Simulation summary

At the PBEsol level, Ba2Zn3 (P-3m1) shows a lowest optical phonon at the zone centre (negative if imaginary) of 30.41 cm⁻¹, a resistivity from phonons at 300 K (in the basal plane) of 45.44 μΩ cm, a resistivity from phonons at 300 K (along c) of 103.7 μΩ cm, an electron-phonon coupling constant λ of 0.606 and an electrons' mean free path at 300 K of 4.331 nm. At the MACE-MPA-0 (machine-learned potential) level, HfSi₂GeSe₈ (Cmm2) shows a lowest optical phonon at the zone centre (negative if imaginary) of -102.9 cm⁻¹. According to r2SCAN, Sr₄B₂O₆BrCl (P3m1) (lattice parameters set to Ba₄B₂O₆BrCl values) has a lowest optical phonon at the zone centre (negative if imaginary) of 37.27 cm⁻¹, a mean electronic relative permittivity of 2.695, a long-wavelength refractive index (mean over directions) of 1.641 and a birefringence (extraordinary less ordinary index) of -0.067. At the rVV10 level, Sn₂GeSe₆ (R3̄) shows a lowest optical phonon at the zone centre (negative if imaginary) of 51.93 cm⁻¹. At the r2SCAN level, SrNa6F8 (R-3) (on the lattice of SrAg6F8) shows a lowest optical phonon at the zone centre (negative if imaginary) of 68.98 cm⁻¹, a mean electronic relative permittivity of 1.819, a long-wavelength refractive index (mean over directions) of 1.349 and a birefringence (extraordinary less ordinary index) of 0.010. According to PBEsol, monoclinic zirconium(IV) molybdate (C2/c) ([001] axis strained uniaxially by -1.5%) has a lowest optical phonon at the zone centre (negative if imaginary) of 62.26 cm⁻¹, a mean electronic relative permittivity of 4.983 and a long-wavelength refractive index (mean over directions) of 2.232. At the HSE06 level, Cd₂AsI (I4̄2d) shows a lowest optical phonon at the zone centre (negative if imaginary) of 27.95 cm⁻¹. According to PBEsol, ZrWGe (P-62m) has a lowest optical phonon at the zone centre (negative if imaginary) of 99.07 cm⁻¹. According to PBEsol, ZnNiHfMg (F4̄3m) has a lowest optical phonon at the zone centre (negative if imaginary) of 119.6 cm⁻¹, an electron-phonon coupling constant λ of 0.346 and an electrons' mean free path at 300 K of 6.383 nm. According to PET-MAD-S 1.6 (machine-learned potential), ZnCdMgO₃ (P3m1) has a lowest optical phonon at the zone centre (negative if imaginary) of 52.44 cm⁻¹, a mean lattice thermal conductivity at 300 K of 18.05 W/(m K), a lattice thermal conductivity across the c axis at 300 K of 22.39 W/(m K), a lattice thermal conductivity along the c axis at 300 K of 9.394 W/(m K) and a mean lattice thermal conductivity at 300 K with a single isotope of each element of 19.33 W/(m K). At the r2SCAN level, ZnSiAsP (I2₁2₁2₁) shows a lowest optical phonon at the zone centre (negative if imaginary) of 93.29 cm⁻¹, a mean electronic relative permittivity of 10.18 and a long-wavelength refractive index (mean over directions) of 3.191. According to HSE06+D3(BJ), 1T-NbSe2 (P-3m1) (+1.5% uniaxial strain along [1-100]) has a lowest optical phonon at the zone centre (negative if imaginary) of 158.7 cm⁻¹. At the PET-MAD-S 1.6 (machine-learned potential) level, SnCd₂GeN₄ (I4̄) shows a lowest optical phonon at the zone centre (negative if imaginary) of 111.5 cm⁻¹. According to PBEsol, Ga₂PdY (R3̄m) has a lowest optical phonon at the zone centre (negative if imaginary) of 104.6 cm⁻¹, a resistivity from phonons at 300 K (in the basal plane) of 22.07 μΩ cm, a resistivity from phonons at 300 K (along c) of 56.78 μΩ cm, an electron-phonon coupling constant λ of 0.509 and an electrons' mean free path at 300 K of 5.681 nm. According to PBEsol, ZnHgC₄N₄S₄ (I4̄) has a lowest optical phonon at the zone centre (negative if imaginary) of 31.79 cm⁻¹, a mean electronic relative permittivity of 3.442, a long-wavelength refractive index (mean over directions) of 1.855 and a birefringence (extraordinary less ordinary index) of -0.163. At the r2SCAN level, Zn₃CdSeTe₃ (R3m) (under 4 GPa pressure) shows a lowest optical phonon at the zone centre (negative if imaginary) of 26.64 cm⁻¹, a mean electronic relative permittivity of 7.421 and a long-wavelength refractive index (mean over directions) of 2.724. According to SevenNet-l3i5 (machine-learned potential), ZrNiF₆ (R3̄) (remark: doubtful) has a lowest optical phonon at the zone centre (negative if imaginary) of -49.45 cm⁻¹. At the PET-OMAD-S (machine-learned potential) level, cobalt monogermanide (Pnma) ((010) biaxial strain, ε = -2%) shows a lowest optical phonon at the zone centre (negative if imaginary) of 104.5 cm⁻¹. According to PET-OMat-S+D3(BJ) (machine-learned potential), MgBi2O6 (P42/mnm) (+3% uniaxial strain along [001], other dimensions held) has a lowest optical phonon at the zone centre (negative if imaginary) of -46.28 cm⁻¹. According to HSE06+D3, ordered GaTe₀.₅Se₀.₅ (P6̄m2) ([112̄0] axis strained uniaxially by -2.4%) has a lowest optical phonon at the zone centre (negative if imaginary) of 18.18 cm⁻¹. According to r2SCAN, SnWHf (I4/mmm) has a lowest optical phonon at the zone centre (negative if imaginary) of 73.01 cm⁻¹. At the LDA level, Al₅Mn (P6̄2m) ((0001) biaxial strain, ε = +0.5%) shows a lowest optical phonon at the zone centre (negative if imaginary) of 170.7 cm⁻¹. At the r2SCAN+D3(BJ) level, monoclinic diarsenic tritelluride ((001) biaxial strain, ε = +1%) shows a lowest optical phonon at the zone centre (negative if imaginary) of 38.65 cm⁻¹. According to HSE06, AuAlS2 (P2/c) (+2.25% uniaxial strain along [001], other dimensions held) has a lowest optical phonon at the zone centre (negative if imaginary) of 45.46 cm⁻¹.